| Compound | Symmetry | Functional | Result |
|---|---|---|---|
| LuScCCl2 | No. 156 | r²SCAN+rVV10 | energy above hull 9 meV/atom; cohesive energy 5.70 eV/atom; density 5.28 g/cm³ |
| CaPt2InSi | No. 129 | r²SCAN | plasma frequency 5.07 eV; rms Fermi velocity 6.28 ×10⁵ m/s; resistivity times mean free path 12.8 ×10⁻¹⁶ Ω m²; lowest plasma frequency 4.13 eV; highest plasma frequency 5.48 eV; resistivity times mean free path along best axis 10.8 ×10⁻¹⁶ Ω m² |